TASK run on an O vacancy near the interface of amorphous Al2O3 on amorphous InGaZn4O7, 0.7 Å into the amorphous Al2O3 from interface 1, at a site bonded to 2 Al + 1 Zn (remark: one site in one model; a metastable level in HSE06; includes a wider rearrangement of the stack; the same calculation in HSE06 missed its lab check) finished: transition level above valence band of amorphous InGaZn4O7 (+1/0) = 1.77 eV
HISS run on nitrogen on the oxygen site near the interface of a-HfO2 on a-InGaZn4O7, d_int = 6.7 Å (in a-InGaZn4O7, from interface #1) (remark: one site in one model; includes a wider rearrangement of the stack; the same calculation in HSE06 missed its lab check) finished: transition level above valence band of amorphous InGaZn4O7 (+3/+2) = 1.73 eV, transition level above valence band of amorphous InGaZn4O7 (+2/+1) = 2.18 eV, transition level above valence band of amorphous InGaZn4O7 (+2/0) = 2.17 eV, transition level above valence band of amorphous InGaZn4O7 (+1/-1) = 2.15 eV